Computed values

pristine W(110), surface W atom (bonded to 10 W, and to N of the adsorbate; level with the adsorbate-free surface's top heavy atom; one of 2 alike) beside the adsorbed product of the step N2H4 → NHNH2* + H* (N2H4 dissociates at a bond to H), at a coverage of 0.88/nm² | r2SCAN+rVV10 (remark: the product may have lower forms) | shortest W-W bond distance 2.68 angstrom | max. W-W bond distance 3.20 angstrom | W–N bond length to the adsorbate 2.13 angstrom